Computed values

| Compound | Symmetry | System | Theory | Remark | Result |
|---|---|---|---|---|---|
| tetragonal HfPtMn | I4mm, tetragonal | - | HSE | - | density of states within about 0.4 eV of the Fermi energy 0.462 states/eV per atom; maximum atom-resolved spin moment 4.213 Bohr magnetons |
| tetragonal Fe$_2$Ni$_9$Pb | P4/mmm, tetragonal | - | rVV10 | - | density of states within about 0.4 eV of the Fermi energy 0.861 states/eV per atom; spin polarization ratio near the Fermi energy -45.88 %; maximum atom-resolved spin moment 2.939 Bohr magnetons; local orbital moment on the most magnetic species 0.065 Bohr magnetons |
| orthorhombic CuIrAl$_{10}$ | Pmmm, orthorhombic | [010]–[001] shear strain: +6.75% | GGA-PBEsol | - | density of states within about 0.4 eV of the Fermi energy 0.342 states/eV per atom; E$_{strain}$ 6.854 meV per atom; shear stress τ 2.268 GPa |
| tetragonal Zn$_6$CTeCl$_6$ | P4/mmm, tetragonal | - | DFT-LDA | - | density of states within about 0.4 eV of the Fermi energy 0.182 states/eV per atom |
| orthorhombic Li$_3$NpS$_4$ | Fmmm, orthorhombic | - | mTASK | - | density of states within about 0.4 eV of the Fermi energy 0.239 states/eV per atom; spin polarization ratio near the Fermi energy 99.98 %; maximum atom-resolved spin moment 2.897 Bohr magnetons |
| Ta4ReTe10 | Cm | +1% biaxial strain in the (001) plane | HSE | - | density of states within about 0.4 eV of the Fermi energy 0.350 states/eV per atom |
| tetragonal TiCu$_2$Zn | P4/mmm, tetragonal | - | HSE | - | density of states within about 0.4 eV of the Fermi energy 0.590 states/eV per atom |
| hexagonal W$_3$Se$_4$ | P6$_3$/m, hexagonal | - | optB88-vdW | doubtful: the average over energy may be far from the value at the Fermi level itself, and can even change the other way | density of states within about 0.4 eV of the Fermi energy 0.569 states/eV per atom |
| trigonal Ba$_3$Au$_2$Zn$_2$P$_4$ | P$\bar{3}$m1, trigonal | under an applied pressure of 2 GPa | GGA-PBEsol | - | density of states within about 0.4 eV of the Fermi energy 0.196 states/eV per atom |
| trigonal BaLaP$_2$O$_8$ | P$\bar{3}$m1, trigonal | constrained to the BaScP$_2$O$_8$ lattice | GGA-PBEsol | - | density of states within about 0.4 eV of the Fermi energy 0.703 states/eV per atom |
| orthorhombic Hf$_3$ZrRu$_4$ | Pmmm, orthorhombic | - | BEEF-vdW | - | density of states within about 0.4 eV of the Fermi energy 0.313 states/eV per atom |
| rhombohedral Y$_7$LuC$_3$N | R3m, rhombohedral | under an applied pressure of 1.5 GPa | GGA-PBEsol | - | density of states within about 0.4 eV of the Fermi energy 0.789 states/eV per atom |
| Y3Co7Ru2 | R-3m | - | r²SCAN | - | density of states within about 0.4 eV of the Fermi energy 0.817 states/eV per atom; spin polarization ratio near the Fermi energy -44.67 %; maximum atom-resolved spin moment 1.801 Bohr magnetons |
| Sn2Cr3Se8 | C2/m | - | r²SCAN | - | density of states within about 0.4 eV of the Fermi energy 0.273 states/eV per atom; spin polarization ratio near the Fermi energy 10.71 %; maximum atom-resolved spin moment 3.071 Bohr magnetons |
| tetragonal Ca$_2$LuPt$_7$P$_3$ | I$\bar{4}$m2, tetragonal | - | HSEsol | - | density of states within about 0.4 eV of the Fermi energy 0.235 states/eV per atom |
| orthorhombic CaCoNiSi$_2$ | Imma, orthorhombic | - | r²SCAN | - | density of states within about 0.4 eV of the Fermi energy 0.561 states/eV per atom; relative energy E$_{rel}$ (reference: I$\bar{4}$m2 ordering) -11.92 meV per atom |